According to LDA (VWN), rammelsbergite (NiAs2) (space group Pnnm) (remark: doubtful: it includes the strain energy of another functional's geometry) has a ΔE relative to C2/c of -146.1 meV atom⁻¹.
According to DFT-PBE, beta-quartz SiO2 has a ΔE relative to C2/c of 8.51 meV atom⁻¹.
At the WC level, the silver selenide AgSe (space group Cccm, no. 66) (remark: doubtful: it includes the strain energy of another functional's geometry) shows a ΔE relative to C2/c of 41.55 meV atom⁻¹.
At the DFT-PBE level, R-Nb2O5 (remark: doubtful: it includes the strain energy of another functional's geometry) shows a ΔE relative to C2/c of -15.12 meV atom⁻¹.